Calculated properties

- Mg2SSe (P-4m2), +2% biaxial strain in the (001) plane, other dimensions held: HSE06 computed minimum direct energy gap 3.703 eV
- GeHf3O8 (C2), [001], [010] shear strain component = +3.38%: GGA-PBEsol computed minimum direct energy gap 4.597 eV
- CdZnS2 (P3m1): r²SCAN computed minimum direct energy gap 1.775 eV
- GeSi3O8 (Cmmm), (010) biaxial strain, ε = +3%: PBEsol+D3(BJ) computed minimum direct energy gap 2.857 eV